DFT results

formula  space group  system  method  theoretical energy gap [eV]
tetragonal Fe3Pt2Pd  No. 123  ↑↑↓  MS-PBEl  0.00
monoclinic Cd2Ga3AlIn2  No. 12  -  HSE06  0.00